First-principles data

At the G0W0 with the Wannier-Mott model (from r2SCAN) level, orthorhombic SrHfSeS2 (Pnma) shows an energy of the lowest-lying direct excitonic state at the G₀W₀+BSE level of 1.49 eV.
According to G0W0 with the Bethe-Salpeter equation (from r2SCAN), cubic pyrochlore Sc2Ge2O7 has an energy of the lowest-lying direct excitonic state at the G₀W₀+BSE level of 5.67 eV and a theoretical binding energy of the exciton associated with the optical gap of 0.87 eV.
At the G0W0 with the Bethe-Salpeter equation (from r2SCAN) level, MgCN2 (R-3m) shows an energy of the lowest-lying direct excitonic state at the G₀W₀+BSE level of 6.15 eV and a theoretical binding energy of the exciton associated with the optical gap of 1.10 eV.
At the G0W0 with the Bethe-Salpeter equation (from r2SCAN) level, ZnC2PH6Cl (Cmc21) shows an energy of the lowest-lying direct excitonic state at the G₀W₀+BSE level of 4.00 eV and a theoretical binding energy of the exciton associated with the optical gap of 1.00 eV.